First-principles data

When CaTeO₃ [P2₁] (temperature: 300) is calculated with Boltzmann equation in the hybrid HSE06, the mean lattice thermal conductivity at 300 K by the Boltzmann equation in HSE06 is 0.945 W/(m K), the lattice thermal conductivity in its worst direction at 300 K by the Boltzmann equation in HSE06 is 0.61 W/(m K), the ratio of the best direction's lattice thermal conductivity to the worst's at 300 K by the Boltzmann equation in HSE06 is 1.87, the mean width of the phonons, as a share of their frequency, at 300 K by the Boltzmann equation in HSE06 is 7.33 % and the share of the lattice thermal conductivity that is tunnelling between modes at 300 K by the Boltzmann equation in HSE06 is 43.02 %.